First-principles data

We ran PBEsol on HSE06 geometries on a defect pair of Si substituting for Zn and a Zn vacancy defect in ZnO (zinc oxide) (charge +2, spin 1, about Cs symmetry, nucleus: Zn with 4 O at 1.94 to 2.00 Å, 2.0 Å from the atom with the most spin, mean of 2 alike, the lower in isotropic coupling's size of 2 such) (remark: the isotropic part lacks core polarization) and found that its isotropic part of the zinc-67 hyperfine coupling is -8.10 MHz and its ⁶⁷Zn anisotropic hyperfine constant b (A∥ = a + 2b) is -1.12 MHz.